| Formula | Case | Theory | Remark | Mean travel of the anions relative to the cations [Å] | Effective charge of an anion over its travel [e] |
|---|---|---|---|---|---|
| orthorhombic Pca2_1 ZrO2 doped with Sn on 3.12% of the cation sites, with uncompensated vacancies on 1.56% of the O sites | zero stress, single Zr31SnO63 SQS, homogeneous polarization switching via Pbcm, O ions crossing the cation planes | r2SCAN+rVV10 | - | 0.691 | -2.06 |
| titanium-doped ZrO2 in the polar Pca2_1 phase, Ti on 6.25% of cation sites | (001) epitaxial film, biaxial strain of -3%, alloy modelled by one Zr30Ti2O64 SQS, spatially uniform switching by oxygen transit through the metal planes, via Pbcm | r2SCAN+rVV10 | - | 0.659 | -1.92 |
| Hf0.5Zr0.5O2:Mg (Pca2₁, 3.12% cation-site substitution, 1.56% of O sites vacant for charge balance) | (111) epitaxial film, biaxial strain of +3%, alloy modelled by one Zr16Hf15MgO63 SQS, spatially uniform switching by oxygen transit through the metal planes, via Pbcm | r2SCAN+rVV10 | - | 0.803 | -2.01 |
| (Ca, Ta)-codoped w-GaN with Ca on 25% and Ta on 12.5% of cation sites | zero stress, single Ga30Ca12Ta6N48 SQS, homogeneous polarization switching via the nonpolar h-BN-like phase | r2SCAN+rVV10 | - | 1.268 | -3.04 |
| (Ca, Zr)-codoped w-Al0.75Sc0.25N with Ca on 4.17% and Zr on 4.17% of cation sites | zero stress, single Al32Sc12Zr2Ca2N48 SQS, homogeneous polarization switching via the nonpolar h-BN-like phase | r2SCAN+rVV10 | - | 1.053 | -3.02 |
| (Mg, Ti)-codoped w-GaN with Mg on 16.7% and Ti on 16.7% of cation sites | zero stress, single Ga32Mg8Ti8N48 SQS, homogeneous polarization switching via the nonpolar h-BN-like phase | r2SCAN+rVV10 | - | 1.235 | -3.01 |
| ZrO2:(La,Nb) in the polar Pca2₁ phase, on 3.12% and 3.12% of cation sites respectively | all stresses relaxed to zero, one SQS model Zr30LaNbO64, homogeneous (not domain-wall) switching with polar and spacer layers swapped | r2SCAN+rVV10 | - | 0.570 | -1.97 |
| HfO2:Sm (Pca2₁, 12.5% cation-site substitution, 3.12% of O sites vacant for charge balance) | all stresses relaxed to zero, one SQS model Hf28Sm4O62, homogeneous (not domain-wall) switching with polar and spacer layers swapped | r2SCAN+rVV10 | - | 0.474 | -1.96 |
| polar orthorhombic (Pca21) Hf0.5Zr0.5O2 with La on 6.25% of the cation sites, Ti on 3.12% of the cation sites and compensating vacancies on 1.56% of the O sites | stress-free, one quasi-random Zr15Hf14La2TiO63 cell, uniform polarization reversal through the tetragonal structure | r2SCAN+rVV10 | - | 0.521 | -1.96 |
| ZrO2:Ca (Pca2₁, 3.12% cation-site substitution, 1.56% of O sites vacant for charge balance) | (001) epitaxial film, biaxial strain of -2%, alloy modelled by one Zr31CaO63 SQS, spatially uniform switching by oxygen transit through the metal planes, via Pbcm | r2SCAN+rVV10 | - | 0.691 | -1.94 |
| Hf0.5Zr0.5O2:(Al,Ta) in the polar Pca2₁ phase, on 6.25% and 6.25% of cation sites respectively | all stresses relaxed to zero, one SQS model Hf14Zr14Al2Ta2O64, homogeneous (not domain-wall) switching with polar and spacer layers swapped | r2SCAN+rVV10 | - | 0.507 | -1.96 |
| cerium-doped HfO2 in the polar Pca2_1 phase, Ce on 6.25% of cation sites | uniform switching with polar-spacer interchange, (001) film, ε_biax = -2%, one quasirandom Hf30Ce2O64 cell | r2SCAN+rVV10 | - | 0.583 | -2.01 |
| polar orthorhombic (Pca21) HfO2 | (001) film at -3% biaxial strain, uniform polarization reversal with oxygen crossing the cation planes, through Pbcm | r2SCAN+rVV10 | - | 0.671 | -1.95 |
| ZrO2:Ca (Pca2₁, 6.25% cation-site substitution, 3.12% of O sites vacant for charge balance) | all stresses relaxed to zero, one SQS model Zr30Ca2O62, homogeneous (not domain-wall) switching with polar and spacer layers swapped | r2SCAN+rVV10 | the polar phase is strongly distorted; includes an atom's hop to another site | 0.417 | -2.04 |
| Lu-doped wurtzite AlN with Lu on 8.33% of cation sites | film orientation (0001), biaxial strain 0%, one Al44Lu4N48 SQS, switching path: uniform, via layered hexagonal | r2SCAN+rVV10 | - | 1.160 | -2.98 |
| polar orthorhombic (Pca21) ZrO2 with Fe on 12.5% of the cation sites and compensating vacancies on 3.12% of the O sites | stress-free, one quasi-random Zr28Fe4O62 cell, uniform polarization reversal with oxygen crossing the cation planes, through Pbcm | r2SCAN+rVV10 | includes an atom's hop to another site; an electronic state is unsure | 0.789 | -2.01 |